DFT results

| crystal | case | method | remark | impurity segregation energy at its preferred segregation site, relative to its preferred site in bulk rhodium (negative if bound) [eV] |
|---|---|---|---|---|
| Ru at the Σ11 (113)[1-10] symmetric tilt grain boundary in fcc Rh | 1.19 solute atoms per nm² | r²SCAN | this method missed its lab check; the solute's site lies off the boundary plane | -0.01 |